Calculated properties

| Formula | System | Functional | Remark | per-cell infrared absorption intensity for light polarized normal to the surface [km/mol] |
|---|---|---|---|---|
| low-cristobalite SiO2(101) (single-silanol coverage: 4.9 nm⁻²) | band of the bend of OH bonded to Si (mixed with the Si-O stretch of O bonded to Mg and Si; one mode per cell) at the reacting site after the step O-SiMe3* + MgCp2 → O-Mg(C5H5)* + Si(C5H5)Me3 (earlier: SiMe3(NMe2) binds at O-H and loses NMe2 as HNMe2), A_cell = 1.6 nm² | GGA-PBEsol | not checked against measurements; the product may have lower forms | 53 |